Computed values

[r2SCAN] Rh6CrW (P-6m2): net magnetic moment = 0.00 μB/atom
[r2SCAN+rVV10] ScCeK2Se4 (P2/m): net magnetic moment = 0.12 μB/atom
[r2SCAN+U+rVV10] MnCu2TlCl8 (P-1): net magnetic moment = 0.00 μB/atom
[r2SCAN+U] Pd2Co2O7 (Fd-3m): net magnetic moment = 0.36 μB/atom